When triclinic KMg3AlSi3O10(OH)2 in P1 is calculated with r2SCAN, the electronic permittivity is 2.47, the lowest optical vibration at Γ is 78 cm⁻¹, the highest vibration at Γ, with the longitudinal shift is 3888 cm⁻¹ and the mean frequency of the polar vibrations is 163 cm⁻¹. When monoclinic MgZnWO4F2 in P2/c is calculated with r2SCANh, the electronic permittivity is 3.55, the lowest optical vibration at Γ is 41 cm⁻¹ and the highest vibration at Γ, with the longitudinal shift is 936 cm⁻¹. We ran r2SCAN on monoclinic Li2MgTiO4 in Pc and found that its electronic permittivity is 3.09, its lowest optical vibration at Γ is 148 cm⁻¹, its highest vibration at Γ, with the longitudinal shift is 864 cm⁻¹ and its mean frequency of the polar vibrations is 448 cm⁻¹. When orthorhombic HfTa2O7 in Pnna is calculated with r2SCAN, the electronic permittivity is 4.86, the lowest optical vibration at Γ is 30 cm⁻¹, the highest vibration at Γ, with the longitudinal shift is 987 cm⁻¹, the mean frequency of the polar vibrations is 200 cm⁻¹ and the least principal static permittivity is 23.7. When Ti3TaFe2NiIrAs4 in Pmm2 is calculated with r2SCAN, the electronic permittivity is 19.24, the lowest optical vibration at Γ is 77 cm⁻¹ and the highest vibration at Γ, with the longitudinal shift is 380 cm⁻¹. We ran r2SCAN on rhombohedral Li4Ti3S8 in R-3m and found that its electronic permittivity is 15.39, its lowest optical vibration at Γ is -129 cm⁻¹ and its highest vibration at Γ, with the longitudinal shift is 410 cm⁻¹. When Sr3TiGeO7 in I4mm is calculated with r2SCAN, the electronic permittivity is 4.39, the lowest optical vibration at Γ is 96 cm⁻¹, the highest vibration at Γ, with the longitudinal shift is 734 cm⁻¹, the lowest polar vibration is 96 cm⁻¹ and the static birefringence is 3.36. We ran r2SCAN on LiGaTi2O6 in P-31m and found that its electronic permittivity is 5.44, its lowest optical vibration at Γ is -119 cm⁻¹ and its highest vibration at Γ, with the longitudinal shift is 781 cm⁻¹. We ran r2SCAN0 on orthorhombic K2Hf3O6(O2) in Pmmn and found that its electronic permittivity is 2.69, its lowest optical vibration at Γ is 30 cm⁻¹ and its highest vibration at Γ, with the longitudinal shift is 994 cm⁻¹. When Li2Pb2O3 in I213 is calculated with HSE06, the electronic permittivity is 5.76, the lowest optical vibration at Γ is 58 cm⁻¹ and the highest vibration at Γ, with the longitudinal shift is 584 cm⁻¹. We ran r2SCAN on orthorhombic BaRe2O8 in Fddd and found that its electronic permittivity is 3.01, its lowest optical vibration at Γ is 4 cm⁻¹ and its highest vibration at Γ, with the longitudinal shift is 1013 cm⁻¹. When monoclinic TeSe4 in Cc is calculated with r2SCAN, the electronic permittivity is 10.33. When orthorhombic Sb2SiO5 in Cmc21 is calculated with r2SCANh, the electronic permittivity is 4.04, the lowest optical vibration at Γ is 49 cm⁻¹ and the highest vibration at Γ, with the longitudinal shift is 1074 cm⁻¹. When 8H-SiC is calculated with r2SCAN, the electronic permittivity is 6.59, the lowest optical vibration at Γ is 115 cm⁻¹, the highest vibration at Γ, with the longitudinal shift is 978 cm⁻¹ and the mean frequency of the polar vibrations is 797 cm⁻¹. In experiments on SiC (phase not stated), the electronic permittivity is 6.7 (table mostly at 300 K). We ran r2SCANh on rhombohedral NaNbO3 in R-3c and found that its electronic permittivity is 3.56, its lowest optical vibration at Γ is 49 cm⁻¹ and its highest vibration at Γ, with the longitudinal shift is 828 cm⁻¹. We ran HSE06 on orthorhombic BaWO3F2 in Pmn21 and found that its electronic permittivity is 2.82, its lowest optical vibration at Γ is 26 cm⁻¹ and its highest vibration at Γ, with the longitudinal shift is 991 cm⁻¹.